First-principles data

| Compound | Symmetry | System | Functional | Transverse strain (perpendicular to the load and to [1-10], at 15% tensile strain) [%] | Transverse strain (perpendicular to the load and to [1-10], at 17.5% tensile strain) [%] | Transverse strain (perpendicular to the load and to [1-10], at 20% tensile strain) [%] | Transverse strain (perpendicular to the load and to [1-10], at 22.5% tensile strain) [%] | Transverse strain (perpendicular to the load and to [1-10], at 25% tensile strain) [%] |
|---|---|---|---|---|---|---|---|---|
| InAs | F-43m | [221] tensile deformation with full transverse and shear relaxation | r2SCAN meta-GGA | -6.9 | -8.4 | -9.9 | -11.5 | -11.0 |